According to HSE06 hybrid DFT, trigonal Fr₂UCl₆ [P3̄m1] has a max. abs. magnetic moment per U atom (within atomic spheres) of 1.87 Bohr magnetons.
According to HSE06 hybrid DFT, BaMoO3 [Cm] has a max. abs. magnetic moment per Mo atom (within atomic spheres) of 0.91 Bohr magnetons.
At the HSE06 hybrid DFT level, NiSc$_7$Br$_{12}$ [R-3] shows a max. abs. magnetic moment per Sc atom (within atomic spheres) of 0.59 Bohr magnetons.
According to HSE06 hybrid DFT, TlSn(SO4)2 [R-3] has a max. abs. magnetic moment per Sn atom (within atomic spheres) of 0.24 Bohr magnetons.
At the HSE06 hybrid DFT level, Ti$_3$RuTe$_6$ [R-3] shows a max. abs. magnetic moment per Ti atom (within atomic spheres) of 0.86 Bohr magnetons and a max. abs. magnetic moment per Ru atom (within atomic spheres) of 0.12 Bohr magnetons.
At the HSE06 hybrid DFT level, Tl$_2$IrF$_6$ [P-3m1] shows a max. abs. magnetic moment per Ir atom (within atomic spheres) of 0.54 Bohr magnetons.
At the HSE06 hybrid DFT level, monoclinic RbK₂PdF₆ [P2₁/c] shows a max. abs. magnetic moment per Pd atom (within atomic spheres) of 0.61 Bohr magnetons and a max. abs. magnetic moment per F atom (within atomic spheres) of 0.12 Bohr magnetons.
At the HSE06 hybrid DFT level, NaUI6 [C2] shows a max. abs. magnetic moment per U atom (within atomic spheres) of 1.39 Bohr magnetons.
At the HSE06 hybrid DFT level, CrV$_2$O$_6$ [P-1] shows a max. abs. magnetic moment per Cr atom (within atomic spheres) of 2.41 Bohr magnetons and a max. abs. magnetic moment per V atom (within atomic spheres) of 0.72 Bohr magnetons.
At the HSE06 hybrid DFT level, Rb2VI5 [Cm] shows a max. abs. magnetic moment per V atom (within atomic spheres) of 1.94 Bohr magnetons.
At the HSE06 hybrid DFT level, BaIn$_2$CrF$_8$ [P-1] shows a max. abs. magnetic moment per Cr atom (within atomic spheres) of 3.06 Bohr magnetons.
At the HSE06 hybrid DFT level, Ca$_2$Fe$_3$Sb(PO$_4$)$_6$ [R3] shows a max. abs. magnetic moment per Fe atom (within atomic spheres) of 4.10 Bohr magnetons.